Simulation summary

r²SCAN+rVV10 run on Ba6In2NF (Fm-3m, no. 225) finished: unscreened Drude plasma energy = 2.29 eV, lowest bulk plasmon energy = 6.60 eV, solar absorptance of an opaque sample = 59 %, visible transmittance T_vis at a film thickness of 10 nm = 45 %, mean ε2 over 800–2500 nm (interband only, no Drude term) = 11
DFT (r2SCAN) run on ZnGa (Cmcm, no. 63) finished: formation energy from the elements = 0.05 eV per atom